Simulation summary

zinc-blende GaAs (F-43m), P on Ga's site; DD-RSH-CAM (remark: spin-orbit coupling matters here, and is left out); E(+2/+1) - E_VBM 0.67 eV; E_CBM - E(+2/+1) 0.90 eV; E(+1/0) - E_VBM 0.97 eV; E_CBM - E(+1/0) 0.60 eV
NiAl (Pm-3m), interstitial O, most stable site without zero-point energy, O next to 2 Al and 2 Ni, O taken from O2 gas; r²SCAN (remark: not checked against measurements); E_sol (no ZPE) -0.55 eV
gas-phase dissociative electron attachment e⁻ + SnMe3(CF3) → SnMe2(CF3) + CH3⁻; B2GP-PLYP-D3(BJ)//ωB97X-D3(BJ) (remark: not checked against measurements); thermodynamic energy threshold E_thr at 0 K 3.00 eV
reaction FeO2(g) → FeO(g) + O(g); PBE0-D3(BJ)//ωB97X-D3(BJ) (remark: not checked against measurements; a ground state's spin is unsure); bond dissociation energy D_0 3.75 eV
interstitial H atom in the vicinity of the a-HfO2/a-Al2O3 interface, amorphous Al2O3 layer, 1.9 Å away from interface 2, bonded to 1 oxygen when the charge is +1 and to 2 hafnium when it is -1; TASK (remark: one site in one model; shallow levels aren't counted; its depth differs with its charge); stable charge state at the a-HfO2 VBM 1 e; q at E_F = E_CBM of amorphous HfO2 -1 e
c-Ge (Fd-3m) at a substitutional Te doping level of 6.8×10²⁰ cm⁻³ (atomic fraction 1.56%), neutral dopants arranged periodically, cell fixed to the undoped r2SCAN cell; r²SCAN (remark: rough, as the carriers share unlike valleys); average linear lattice expansion if the cell were free to relax 0.528 %; lattice strain Δa/a_0 normalised by the number of dopant atoms per unit volume 7.73 Å³
gaseous AsMe2(iBu); PBE0-D3(BJ); dipole moment 0.94 D; energy of the highest-lying occupied molecular orbital -6.44 eV; calculated frontier orbital energy gap 6.27 eV; ZPE 514.5 kJ mol⁻¹; standard molar entropy at 298 K 431 J/(mol K); harmonic frequency of the strongest IR band 3036 cm^-1
first transition state in the aqueous cleavage of the Si-Si bond of SiH2-SiH2 in the ring SiH2(SiH2)3 (a cluster model of amorphous silicon) by OH⁻, 3 further explicit waters, etchant at 1 mol/L, direct path with no adduct; at this point: Si-O forms and Si-Si breaks; ωB97M-V/SMD//B3LYP-D4; Si–Si(leaving group) Wiberg bond index 0.93; net atomic charge of the silicon centre from intrinsic atomic orbitals 0.29 e; q_IAO(leaving Si) 0.15 e; Wiberg index for the partially formed Si-O bond 0.09
bare Ir(111), reaction MoOCl4 → MoOCl3* + Cl*, 1.02 nm² cell; r2SCAN+rVV10 (remark: other bonds change too); transition-state Bader charge of the reacting Ir atom 0.14 e; transition-state Bader charge of the reacting Mo atom 1.90 e; transition-state Bader charge of the reacting Cl atom -0.43 e
TiO2:Al,P (rutile, 1 Al_Ti + 1 P_Ti in 8 f.u.), stress-free P1 structure, lowest-energy arrangement identified; r2SCAN+rVV10 (remark: not checked against measurements); average Ti bond length 1.922 angstrom; shortest Ti–ligand distance 1.768 angstrom; ECN of Ti 5.2; maximum titanium offset with respect to its site in the ideal structure 0.26 angstrom; average P bond length 1.555 angstrom; shortest P–ligand distance 1.535 angstrom
amorphous InGaZnO_x (In/Ga/Zn molar ratio 1/3/2), Ga atom (bonded to 4 O at 1.85 to 1.88 Å) (the higher in coupling of 2 such), defect-free, melt-quenched sample 7; r²SCAN (remark: such values missed their lab check; a learned potential made the glass); ⁷¹Ga quadrupolar coupling constant C_Q 15.9 MHz; η (EFG) 0.83
gas-phase ion-pair formation e⁻ + Ti(C5Me5)(OMe)3 → Ti(OMe)3⁺ + C5Me5⁻ + e⁻; B2GP-PLYP-D3(BJ)//ωB97X-D3(BJ) (remark: not checked against measurements); thermodynamic energy threshold E_thr at 0 K 8.40 eV
substitutional silicon impurity on a host site 2.3 Å below the stepped (10-15) face of ruthenium; r2SCAN+rVV10 on rescaled rev-vdW-DF2 geometries (remark: the same calculation in rev-vdW-DF2 missed its lab check on pure metals); E_f(Si_Ru) with respect to solid Si and Ru -1.03 eV; seg. energy (ref. like site at depth 3.9 Å, negative favors this site) -0.55 eV
clean C54-TiSi2(001) surface, reaction HfCp2Cl2 → Hf(C5H5)2Cl* + Cl* (HfCp2Cl2 = dichlorobis(cyclopentadienyl)hafnium), simulation cell cross-section 1.57 nm²; r2SCAN+rVV10 (remark: the slab has a lower form); transition-state Bader charge of the reacting Ti atom 1.38 e; transition-state Bader charge of the reacting Hf atom 2.07 e; transition-state Bader charge of the reacting Cl atom -0.71 e
amorphous InGaZnO_x (In/Ga/Zn molar ratio 1/4/1), O atom (bonded to 4 Ga; 2.86 Å from the defect) at an O vacancy (charge +2; the missing O was bonded to 1 In and 2 Ga; nearest metals Ga at 2.1 Å, Ga at 2.3 Å, Ga at 2.5 Å, In at 2.9 Å and Ga at 2.9 Å); r²SCAN (remark: such values missed their lab check; a learned potential made the glass); ¹⁷O quadrupole coupling C_Q (eQV_zz/h) 2.76 MHz; η (EFG) 0.62
a-Al2O3 (7.2 OH/nm²), reaction [C2H5O]* + Ru(EtCp)2 → EtCp* + [C2H5O]Ru(EtCp) (Ru(EtCp)2 = bis(ethylcyclopentadienyl)ruthenium) at a full inhibitor layer of ethanol (bound by EtOH + OH* → C2H5O* + H2O; 5.4 per nm²), simulation cell cross-section 1.11 nm²; optB88-vdW//r2SCAN+rVV10 (remark: not checked against measurements; from a constrained structure, not a true saddle; one patch of a glass that a learned potential made; the slab has a lower form); E_TS relative to the separated reactants 3.72 eV; E_TS − E_IS, with the adsorbed state as initial state (IS) 4.72 eV
180° domain wall on (010) in polar orthorhombic (Pca21) ZrO2, tetragonal arrangement kept, polar layers translated by half a lattice period, biaxial strain -2% across the polar direction; GGA-PBEsol (remark: not checked against measurements); areal energy density of the domain wall 291.8 mJ/m²; domain-wall migration barrier for a one-step shift of the whole wall, with O staying in its cation tetrahedron 28.1 mJ/m²; polarisation jump ΔP across the wall, oxygen not leaving its cation tetrahedron 122.0 μC cm⁻²
bare (100) face of TiN, reaction TiCl4 → TiCl4* (between the inhibitors) at a full inhibitor layer of acetylacetone (enol) (bound by Hacac → C5H7O2* + ½ H2; 3.4 per nm²), less one molecule per cell,, surface cell area 1.78 nm², p = 10 Pa; transition-state theory on optB88-vdW//r2SCAN+rVV10 (remark: not checked against measurements; from a constrained structure, not a true saddle; the adsorbed precursor is ionized, so this holds only at about one per cell; the product can fall back, so it assumes a further step that takes 1 s; the top may be a constrained point on the way into the layer; with estimated vibrations); log10 of the net rate per site in s⁻¹ at 150 °C, for this reaction in the absence of competing ones 4.3; log10 of the net rate per site in s⁻¹ at 250 °C, for this reaction in the absence of competing ones 3.4; log10 of the net rate per site in s⁻¹ at 350 °C, for this reaction in the absence of competing ones 0.8
[Cu(CH2N5)2(H2O)3] in aqueous solution, square pyramidal, doublet, ligand bound by 2 ring N; ligand, in any protonation state: 5-aminotetrazolate; ωB97M-V/SMD//B3LYP-D4 with 12 explicit outer waters; total IAO charge of the explicit outer hydration shell -0.09 e
a shorted capacitor of tetragonal (P4mm) PbTiO3 (001) between Pt(001) electrodes, 17 cation planes thick, ending in PbO, fcc Pt strained to fit the film, single domain, with Ba in place of all the outermost cations at its top interface, polarized away from the top interface; LDA on r2SCAN+rVV10 geometries (remark: not checked against measurements; an interface reacted); out-of-plane electric field E_film (negative if opposed to the polarization P) -1.6 MV/cm
bare (111)-oriented aluminum surface, Zn atom (bonded to 2 C, and to 2 Al of the surface) of intact adsorbed ZnEt2, surface concentration Γ = 0.91 nm⁻²; PBEsol ΔSCF on r2SCAN+rVV10 geometries (remark: not checked against measurements; at best metastable, as a reacted form is lower); core-level Zn 2p3/2 binding-energy shift (relative to Zn bonded to 2 C in gaseous ZnEt2, after adding the adsorbate-free surface's work function) -2.95 eV
an O vacancy near the interface of HfO2/SiO2 on Si(110), 1.6 Å into the amorphous SiO2 from interface 2, the first interface of SiO2 with HfO2, at a site bonded to 2 Si; HSE (remark: one site in one model); net spin magnetic moment in charge state 0 0.00 μ_B; smallest Si-Si interatomic distance across the vacant site (charge state 0) 2.36 angstrom
zincblende InP, interstitial Mg (Mg_i), charge state +2; GGA-PBEsol; diagonal element of the isotropic on-site force-constant matrix of Mg 6.1 eV/Å²
a-Si3N4 with 4.3 NH2/nm² and 4.3 NH/nm², Mo(CO)6 adsorbed on a full inhibitor layer of pivalic acid (bound by tBuCOOH + NH2* → C5H9O2* + NH3; 3.4 per nm²), simulation cell cross-section 1.16 nm²; r2SCAN+rVV10 (remark: not checked against measurements; one patch of a glass that a learned potential made; the slab has a lower form); molecular adsorption energy (negative if bound) -0.37 eV
a-HfO2 (6.7 OH/nm²), reaction O-H* + Hf(NEtMe)4 → O-Hf(NEtMe)3* + HNEtMe (Hf(NEtMe)4 = tetrakis(ethylmethylamido)hafnium) at a full inhibitor layer of aniline (bound by aniline + OH* → C6H6N* + H2O; 4.2 per nm²), surface cell area 1.19 nm², p = 10 Pa; transition-state theory on ωB97M-V//r2SCAN+rVV10 (remark: not checked against measurements; a surface atom is drawn up, over an unknown barrier; an unconfirmed saddle; crowded by its periodic images; one patch of a glass that a learned potential made; with estimated vibrations); activation energy of the reaction from the adsorbed state, from the local Arrhenius slope at 250 °C 2.05 eV; log10 of the surface reaction rate constant relative to the adsorbed state, k in s⁻¹, T = 250 °C -10.4
reaction GaF2(g) → GaF(g) + F(g); ωB97M-V//ωB97X-D3(BJ) (remark: not checked against measurements); bond dissociation energy D_0 2.82 eV
gas-phase reaction AlH2(EtCp) → AlH2 + EtCp; RPBE//PBE0-D3(BJ) (remark: not checked against measurements); enthalpy of reaction at 298 K 276.7 kJ mol⁻¹
Al_Ta substitutional defect in the TaN(001)/m-HfO2(001)/TaN(001) heterostructure, topmost electrode plane facing the oxide at interface 1, 4 N + 1 O ligands, N_s = 7.5×10¹³ cm⁻²; r²SCAN (remark: one site in one model; includes a wider rearrangement of the stack; another form of the defect shifts it differently; only its sign was checked against measurements); electron injection barrier shift (positive = EWF increase) -0.14 eV
hydrogenated amorphous silicon carbonitride (a-SiCN:H, 39 at.% H, Si36N22C28H54 cell), reaction Si-C + HF → Si-F + H-C of one molecule with one Si-C bond, at one 1.91 Å bond picked as typical, with the attacked Si bonded to 1 N and 3 C, and the leaving C to 4 Si at angles of 99°, 102° and 108° to the bond, in the product; r2SCAN+rVV10 (remark: the glass is a bond-switching model); internuclear distance r between the attacked silicon and the leaving carbon 3.36 angstrom; separation between the Si under attack and the incoming molecule's F 1.61 angstrom; F–H distance (F from the molecule, H the transferred atom) 2.20 angstrom; distance between the leaving-group carbon and the transferring hydrogen 1.09 angstrom
the gas-phase reaction Al(C2H5)2(EtCp) → Al(C2H5)2 + EtCp; a collision-limit estimate on PBE0-D3(BJ) with Lindemann falloff (remark: not checked against measurements); decadic logarithm of the maximum rate coefficient in s⁻¹ at 300 °C in 100 Pa of N2 -8.4
reaction MoH2Cp2* + H* → MoHCp2* + H2* on Mo(110) precovered with 4.6 H per nm², cell cross-section 1.75 nm^2; harmonic transition-state theory on r2SCAN+rVV10//rev-vdW-DF2 (remark: the same calculation in rev-vdW-DF2 missed its lab check on clean surfaces' barriers; only an estimate, as no saddle converged; may be too fast, as any rise to the separated fragments isn't counted); log10 of the forward rate constant in s⁻¹ at 200 °C, per site at unit coverages -14.1; log10 of the forward rate constant in s⁻¹ at 300 °C, per site at unit coverages -9.3; log10 of the forward rate constant in s⁻¹ at 400 °C, per site at unit coverages -6.0
CpTiCl3* + AlH2* → CpTiCl2* + AlH2Cl* on the Al-terminated γ-TiAl(110) surface; rev-vdW-DF2 (remark: this method missed its lab check); reaction barrier referenced to the separately adsorbed reactants 0.30 eV